Simulation summary

LiBa$_2$CuH$_6$ in Fm-3m, #225 | r2SCAN meta-GGA | conduction-band density-of-states effective mass 0.53 m_e | conduction band effective density of states N$_c$ at room temperature 9.6e+18 cm⁻³ | spacing of the two lowest CBs 0.03 eV | hole effective mass m$_p$* 0.32 m_e | valence band DOS mass 0.65 m_e | N$_v$ at room temperature 1.3e+19 cm⁻³
Li6CoOF6 in C2/m | r2SCAN+U | average electron effective mass 5.00 m_e
monoclinic Ga$_2$S$_3$ | r2SCAN meta-GGA | electron m* at 3° relative to the a–b plane normal 0.23 m_e | effective mass of electrons along the crystallographic b axis 0.35 m_e | electron mass 3° off the a-axis 0.36 m_e
YMg$_2$Pd$_4$In in R-3m, #166 | r2SCAN meta-GGA | ρλ product along the least favorable axis 14.0 ×10⁻¹⁶ Ω m²
PdS$_2$ in Pnnm, #58 | r2SCAN meta-GGA | principal component of the electric field gradient at the sulfur site 15.4 ×10²¹ V/m² | η$_Q$(S) 0.13 | S NQCC (absolute value) 25.8 MHz | position of the highest-frequency peak in the sulfur NQR spectrum 12.9 MHz
Ba$_2$Pt$_3$AuSb$_4$ in P-4m2, #115 | r2SCAN+rVV10 | N_5d(E$_F$) of Ba in states/(eV·Ba atom) 0.39 | N_5d(E$_F$) of Pt in states/(eV·Pt atom) 0.38 | N_5d(E$_F$) of Au in states/(eV·Au atom) 0.13 | N_5s(E$_F$) of Sb in states/(eV·Sb atom) 0.062 | N_5p(E$_F$) of Sb in states/(eV·Sb atom) 0.51
Ni7Cu4Zn in P-1 | r2SCAN meta-GGA | second-order elastic constant C$_{24}$ 1.3 GPa | second-order elastic constant C$_{25}$ -35.2 GPa | second-order elastic constant C$_{26}$ -0.4 GPa | second-order elastic constant C$_{34}$ -0.3 GPa | second-order elastic constant C$_{35}$ 2.2 GPa | second-order elastic constant C$_{36}$ 0.2 GPa
LaOS in I4/mmm, #139 | r2SCAN meta-GGA | crystal density 5.02 g/cm^3